First-principles data

Calculations on MnNi5Fe2 [I4/mmm] (-3% biaxial strain in the (001) plane) with rev-vdW-DF2+SOC yield an electronic density of states near the Fermi level (within about 0.2 eV) of 1.002 states/eV per atom, a maximum atom-resolved spin moment of 3.025 μB and a maximum on-site orbital magnetic moment (absolute value) of 0.052 μB. Calculations on Cs<sub>2</sub>PbCl<sub>4</sub> [C2/m, No. 12] with WC yield a harmonic mean of the directional hole effective masses of 2.105 m₀, a shear modulus (VRH average) of 9.64 GPa, an E<sub>Hill</sub> of 24.81 GPa, a ν (Hill average) of 0.286 and a speed of sound (longitudinal, polycrystalline) of 2.728 km/s. With HSE06, we obtain for Be<sub>2</sub>SSe [I-42d, No. 122] an a of 4.997 Å, a c lattice constant of 9.987 Å, a volumetric mass density of 3.438 g/cm3, an average nearest-neighbor distance ⟨d<sub>NN</sub>⟩ of 2.138 Å, a shortest bond length from S to its first coordination sphere of 2.112 Å and a longest S bond length in the first coordination shell of 2.112 Å. Calculations on ScI3 [P63/m] (started as P63/m) with r2SCAN+D3(BJ)+SOC yield a cell volume per atom of 41.9 A^3/atom. With RPA@r2SCAN, we obtain for NbNi<sub>3</sub> [P6<sub>3</sub>/mmc, No. 194] a relative total energy (I4/mmm phase taken as zero) of -2.93 meV atom⁻¹. Calculations on bismuth disulfide [C2/m, No. 12] (-1.6% axial strain in the [001] direction) with rev-vdW-DF2 yield a cell volume per atom of 23.7 A^3/atom. With r2SCAN, we obtain for BaTiV<sub>2</sub>O<sub>8</sub> [P-3m1, No. 164] an E<sub>f</sub> of -3.01 eV per atom. Calculations on Pt3CuNi4 [Pmm2] with MACE-MPA-0 (machine-learned potential) yield a shear modulus (VRH average) of 74.71 GPa, an E<sub>Hill</sub> of 200.4 GPa, a ν (Hill average) of 0.341, a speed of sound (longitudinal, polycrystalline) of 4.695 km/s, a v<sub>t</sub> (polycrystal) of 2.304 km/s and a Debye temperature from elastic constants of 327.4 K. Calculations on Sc4BiSe3 [Cmmm] with r2SCAN yield an electronic density of states near the Fermi level (within about 0.4 eV) of 0.533 states/eV per atom and a relative energy vs. I4/mmm ordering of -23.39 meV atom⁻¹. Calculations on AsSO [I4/mmm, No. 139] with LDA yield a cell volume per atom of 14.6 A^3/atom. Calculations on WCr<sub>10</sub> [C2/m, No. 12] with PET-OMat-S (machine-learned potential) yield a shear modulus (VRH average) of 115.2 GPa, an E<sub>Hill</sub> of 292.4 GPa, a ν (Hill average) of 0.269, a speed of sound (longitudinal, polycrystalline) of 6.430 km/s, a v<sub>t</sub> (polycrystal) of 3.615 km/s and a Debye temperature from elastic constants of 522.3 K. With HSE06+D3, we obtain for C<sub>20</sub>H<sub>13</sub>Br<sub>2</sub>N [P-1, No. 2] a theoretical E<sub>g</sub> (direct) of 3.874 eV. With TASK, we obtain for BaCaNH [P6<sub>3</sub>mc, No. 186] (-1.2% axial strain in the [0001] direction) a harmonic mean of the directional hole effective masses of 2.020 m₀. Calculations on D022 vanadium trialuminide [I4/mmm, No. 139] with LDA yield a cell volume per atom of 14.0 A^3/atom. Calculations on In<sub>4</sub>BNAs<sub>4</sub> [R3m, No. 160] with PET-OMat-S (machine-learned potential) yield a compression modulus of 61 GPa. With HSE06+D3, we obtain for Hf3Pt2S7Se3 [P3m1] a volumetric mass density of 7.005 g/cm3, an average nearest-neighbor distance ⟨d<sub>NN</sub>⟩ of 2.502 Å, an a of 3.614 Å, a c lattice constant of 29.07 Å and a mean distance between the hafnium site and the 6 closest atoms of 2.566 Å.